First-principles data

[PET-OMat-S (machine-learned potential)] GaAl₂P₂Sb (space group P3m1): ΔHf = -0.3 eV atom⁻¹
[rVV10] Sr2SnGeF8 (space group P4mm): ΔHf = -3.2 eV atom⁻¹
[PBE+D3(BJ)] WTiS₂Se₂ (space group P3m1): ΔHf = -0.9 eV atom⁻¹
[PBEsol] CdZnSn2O6 (space group R3): ΔHf = -1.5 eV atom⁻¹
[r²SCAN+D3(BJ)] SnSSe (space group P3m1), P3m1 order with 20% unlike pairs (remark: doubtful: it includes the strain energy of another functional's geometry): ΔHf = -0.5 eV atom⁻¹
[PET-OMAD-S (machine-learned potential)] Ge₂SbInS₅ (space group P3m1) (remark: doubtful: it includes the strain energy of another functional's geometry): ΔHf = -0.3 eV atom⁻¹
[r2SCAN] Sr₂TiCrO₆ (space group P4/mmm) (remark: doubtful: it includes the strain energy of another functional's geometry): ΔHf = -3.1 eV atom⁻¹
[rev-vdW-DF2] W₂SnReS₈ (space group P3m1) (remark: doubtful: it includes the strain energy of another functional's geometry): ΔHf = -0.6 eV atom⁻¹
[PET-OMat-S (machine-learned potential)] MnNi₂Cl₆, 2D form: ΔHf = -1.0 eV atom⁻¹
[MS2] ScAlO₃ (scandium aluminate) (space group R3c) (remark: doubtful: it includes the strain energy of another functional's geometry): ΔHf = -3.5 eV atom⁻¹
[r2SCAN] HfWO₅ (space group Pmm2) (remark: doubtful: it includes the strain energy of another functional's geometry): ΔHf = -2.8 eV atom⁻¹
[PBE+D3(BJ)] TaMoS3Te (space group P3m1): ΔHf = -0.8 eV atom⁻¹
[r2SCAN] LiAuSn (space group P6₃/mmc) (remark: doubtful: it includes the strain energy of another functional's geometry): ΔHf = -0.4 eV atom⁻¹
[LDA] SnSi3C2Ge2 (space group Pmm2) (remark: doubtful: it includes the strain energy of another functional's geometry): ΔHf = 0.3 eV atom⁻¹
[PBEsol] Ga₂AlAs₂Sb (space group Cm) (remark: doubtful: it includes the strain energy of another functional's geometry): ΔHf = -0.2 eV atom⁻¹
[WC] MoSi₃C₄ (space group Cm) (remark: doubtful: it includes the strain energy of another functional's geometry): ΔHf = 0.1 eV atom⁻¹